First-principles data

crystal & space group & case & theory & remark & result \\
\hline
2H-stacked WS$_{2}$ (P63/mmc) in which arsenic substitutes for 2.08% of the sulfur atoms (impurity density 7.7×10²⁰ cm⁻³) & - & bulk layered phase, periodic dopants (q = 0), cell fixed to the undoped r2SCAN+rVV10 lattice & r2SCAN on r2SCAN+rVV10 geometries & not checked against measurements & change in the hole Fermi energy due to spin-orbit coupling (measured down from the valence band edge, rigid-band undoped host, same hole count) -0.001 eV \\
MoO(HCl)(NH2)Cl2 adsorbed on Mo/N-terminated β-Mo2N(001) & - & - & optB88-vdW//rev-vdW-DF2 & the same calculation in rev-vdW-DF2 missed its lab check & formation energy referenced to solid Mo and gas-phase HCl, NH$_{3}$, H$_{2}$O and H$_{2}$ -6.51 eV \\
cubic zirconium nitride (ZrN) & Fm$\bar{3}$m & self-supporting film (orientation (111), thickness 0.4 nm), atomic layers: 3, termination: Zr on both faces & r²SCAN & magnetic here, unlike the bulk, perhaps spuriously & N(E$_{F}$) 0.594 states/(eV atom) \\
Pt(MeCp)(CH2)(CH3)2 adsorbed on Pt(111) & - & - & rev-vdW-DF2 & - & nearest-neighbor distance from adsorbate Pt to surface Pt 2.60 Å; shortest adsorbate-to-substrate C–Pt bond distance 2.03 Å; longest intra-adsorbate Pt-C bond length 2.32 Å; maximum C-C bond length within the adsorbate 1.52 Å \\
α-cristobalite SiO$_{2}$(101) surface with 4.9 single silanols/nm² & - & etch step (*O)3TiF + HCl(g) → (*O)2TiClF···*OH (HCl adding across the Ti-O back bond; Ti in place of the reacting Si atom), supercell cross-section 1.63 nm² & HSE06-D3(BJ)//r2SCAN+rVV10 with a ωB97M-V cluster correction & not checked against measurements & adsorption energy ΔE$_{ads}$ of the unreacted species (more negative = more strongly bound) -0.48 eV; E$_{rxn}$ (product minus isolated reactants) -0.32 eV \\
α-In$_{2}$Se$_{3}$-structured Ga$_{2}$S$_{3}$ single layer & - & relaxed from an initially polar configuration at a biaxial strain of +2%, lower cations in fourfold and upper cations in sixfold coordination & r2SCAN+rVV10 & not checked against measurements & unit-cell parameter 3.665 Å; separation of the two outermost atomic planes 5.84 Å; height of the middle anion above the metals' mean 0.331 Å; vertical electric polarisation P_2D (upwards taken as positive) -13.59 pC/m; step in the planar-averaged electrostatic potential, upper vacuum minus lower -1.534 V; mean in-plane 2D stress (positive if tensile) 2.96 N/m \\
Al(C2H5)Cl2 adsorbed on Al-terminated RuAl(100) & - & - & detailed balance with unit sticking on rev-vdW-DF2 & this method missed its lab check on binding energies & base-10 logarithm of the desorption rate constant in s⁻¹ at 200 °C -5.4; base-10 logarithm of the desorption rate constant in s⁻¹ at 300 °C -1.4; base-10 logarithm of the desorption rate constant in s⁻¹ at 400 °C 1.5 \\
reaction Ni(tmeda)Cl* + AlH(CH3)2Cl* → Ni(tmeda)(CH3)Cl* + AlH(CH3)Cl* on Al/Ni-terminated NiAl(110) & - & tmeda: tetramethylethylenediamine & harmonic transition-state theory on RPBE//rev-vdW-DF2 & a bond is so stretched that an adsorbate may be little more than its pieces; only an estimate, as no saddle converged; further bonds break past the saddle & log10 of the backward rate constant in site⁻¹ s⁻¹ at 300 °C and unit coverages 0.1 \\
the gas-phase reaction MoCl5 + C6H5OH → Mo(OC6H5)Cl4 + HCl & - & second reactant: a molecular model of a phenolic hydroxyl; surface modeled: an oxidised carbon mask, or a resist & r2SCAN-D4//ωB97X-D3(BJ) & not checked against measurements & 298 K reaction enthalpy -27.8 kJ/mol \\
gas-phase dissociative ionization e⁻ + SnMe3Br → SnMe3⁺ + Br + 2 e⁻ & - & - & B2GP-PLYP-D3(BJ)//ωB97X-D3(BJ) & not checked against measurements & E$_{th}$ (thermochemical, 0 K) 10.01 eV \\
CO2 adsorbed on Ni/Si-terminated NiSi(010) (axes b < a < c) & - & - & rev-vdW-DF2 & this method missed its lab check on binding energies & adsorption free energy in the harmonic approximation at 200 °C and 10 Pa 0.12 eV; adsorption free energy in the harmonic approximation at 300 °C and 10 Pa 0.36 eV; adsorption free energy in the harmonic approximation at 400 °C and 10 Pa 0.59 eV \\
amorphous InGaZnO4 of low density (5.53 g/cm³) & - & O atom (of a hydroxyl; neighbours Ga at 1.88 Å (which has 4 O), Zn at 2.09 Å (4 O), Zn at 2.12 Å (5 O); H at 0.976 Å; 0.98 Å from the defect) at interstitial H (charge +1; as a hydroxyl; nearest metals Ga at 2.3 Å, Zn at 2.6 Å, Zn at 2.7 Å, Ga at 2.9 Å and In at 3.1 Å) & r2SCAN with half a core hole & such values missed their lab check; a learned potential made the glass & defect-induced shift of the same atom's O K-edge onset 2.42 eV; O K-edge absorption centroid shift relative to the same atom without the defect 1.25 eV \\
diamond-cubic Ge & Fd$\bar{3}$m & B at an interstitial site, at the energy minimum of the migration path & r²SCAN & a rival form or path lies close; this method missed its lab check & minimum principal component of the elastic dipole tensor, charge state +1, Fermi level at the valence band maximum (positive for expansion) 1.9 eV; middle eigenvalue of the elastic dipole tensor, charge state +1, E$_{F}$ at the valence band maximum (positive for lattice expansion) 7.9 eV; elastic dipole tensor, max. principal value (q = +1, E$_{F}$ at VBM, > 0 for expansion) 15.4 eV \\
reaction [Ni(H$_{2}$O)$_{6}$]²⁺ + C$_{2}$H$_{3}$O$_{2}$⁻ ⇌ [Ni(C$_{2}$H$_{3}$O$_{2}$)(H$_{2}$O)$_{5}$]⁺ + H$_{2}$O in aqueous solution & - & ligand, in any protonation state: acetate & PBE0-D3(BJ)/SMD//B3LYP-D4 with 12 explicit outer waters & the same calculation in ωB97M-V/SMD missed its lab check; the method's mean absolute error on like measurements is 2.2 log units & log K for binding at 25 °C 4.1 \\
P at the Σ3 (112)[1$\bar{1}$0] twin (coherent, symmetric tilt) in bcc Mo & - & solute in place of Mo, solute density per area 2.74 nm⁻² & PBEsol + Landauer transport & the same calculation in r2SCAN missed its lab check on pure metals' clean boundaries; may not be converged & Δγ$_{GB}$ (specific resistance change from the clean GB) 0.244 fΩ m²; resistance-area product 0.892 fΩ m²; mean reflection coefficient for electrons 52.5 %; Landauer conductance per unit area 0.5886 ×10¹⁵ S/m² \\
an O vacancy near the interface of SiO2 on Si3N4 & - & 4.1 Å into the amorphous SiO2 from interface 2, at a site bonded to 2 Si & HISS & one site in one model; includes a wider rearrangement of the stack; not converged with the cell's size; the same calculation in HSE06 missed its lab check & effective correlation energy U for defect charge q = -1 0.70 eV \\
C54 TiSi$_{2}$ & - & Ta dopant on a Ti site & GGA-PBEsol & not checked against measurements & P$_{min}$, lowest principal value of the elastic dipole tensor P$_{ij}$ (P > 0 for expansion) 1.0 eV; intermediate eigenvalue of the elastic dipole tensor (positive for lattice expansion) 1.0 eV; P$_{1}$ (elastic dipole principal values ordered P$_{1}$ ≥ P$_{2}$ ≥ P$_{3}$, positive for dilatation of the crystal) 1.7 eV \\
GaAs(110) slab with each top Ga terminated by a single OH and each top As by a single H & - & surface As atom (bonded to H and 3 Ga; 1.6 Å below the surface's top heavy atom; one of 6 alike) & HSE06 ΔSCF on r2SCAN+rVV10 geometries & its lab check passed, but had no case like this; the surface is metastable, as it has a lower form & As 3d5/2 CLS relative to the substrate component 0.52 eV \\
bare ruthenium(0001) & - & reaction Si(nBu)(OH)3 → C4H11O3Si* + H* (by C-H scission; Si(nBu)(OH)3 = butyltrihydroxysilane), 1.01 nm² surface unit cell, gas-phase pressure of 10 Pa & transition-state theory on optB88-vdW//r2SCAN+rVV10 & r2SCAN+rVV10 missed its lab check on sticking probabilities; assumes that the H is carried off; crowded by its periodic images; with estimated vibrations & log₁₀ of the net reaction rate per surface site (s⁻¹) at 150 °C, side reactions ignored 4.3; log₁₀ of the net reaction rate per surface site (s⁻¹) at 250 °C, side reactions ignored 4.3; log₁₀ of the net reaction rate per surface site (s⁻¹) at 350 °C, side reactions ignored 4.0; log₁₀ of the net reaction rate per surface site (s⁻¹) at 450 °C, side reactions ignored 3.5 \\
wurtzite ZnO & P63mc & Sn on Zn's site next to a vacancy of Zn, charge +2, spin 1, about Cs symmetry, nucleus: Zn with 4 O at 1.97 to 1.98 Å, 3.55 Å from the atom with the most spin, mean of 2 alike & PBEsol on HSE06 geometries & - & ⁶⁷Zn quadrupolar coupling constant C$_{Q}$ -0.63 MHz; spin density integrated over the atom's Voronoi cell 0.005 electrons \\
otherwise H-covered Si(001) with a (2×1) reconstruction & - & reaction SiH3CH3(g) → SiH3* + CH3* (dissociative adsorption) at neighbouring atoms of two dimers in one row (bare Si and bare Si), periodic surface cell, 2.36 nm² & r2SCAN+rVV10 & not checked against measurements & E$_{ads}$ of the unreacted molecule (negative = bound) -0.30 eV; energy change on going from the separated reactants to the product -2.49 eV \\
unsupported (101) nanosheet comprising 12 cationic layers of orthorhombic Pca21-ZrO$_{2}$ & - & c as polar axis, positive polar surface functionalized with OH⁻ and negative one with H⁺, areal density 1 per 37 Å² each & r2SCAN+rVV10 & not checked against measurements & average bond length of 2-fold coordinated O at the positive polar surface 2.03 Å; mean net Bader charge of O coordinated to 2 metal atoms at the positive polar face -1.28 e; average bond length of 3-fold coordinated O at the positive polar surface 2.18 Å; mean net Bader charge of O coordinated to 3 metal atoms at the positive polar face -1.33 e; ⟨d(M–OH)⟩ for μ_2-OH on the P+ face 2.23 Å; avg. Bader partial charge of OH (bound to 2 cations, positive polar surface) -0.71 e \\
step in which adsorbed AlI$_{3}$ and adsorbed CuCl react to give adsorbed AlClI$_{3}$ and adsorbed Cu on Al-terminated θ-CuAl$_{2}$(001) & - & - & RPBE//rev-vdW-DF2 & further bonds break past the saddle; the top lies below the separated reactants or products & activation energy E$_{a}$ (reference: reactants adsorbed separately) 0.35 eV \\
ZrCd & P4/nmm & r2SCAN structure & r²SCAN & - & average Fermi velocity 5.71 ×10⁵ m/s \\